Simulation summary

O interstitial near the interface of SiO2 and Si0.5Ge0.5(001) strained to Si, 0.3 Å from interface 1 in a-SiO2, bonded to 2 Si for q = 0 and to 2 Si for q = -2 / DFT-r2SCAN (remark: one site in one model; a metastable level in HSE06; its rebonding leaves an atom further out short of a bond; the same calculation in HSE06 missed its lab check) / transition level above valence band of Si0.5Ge0.5 (-1/-2): 0.42 eV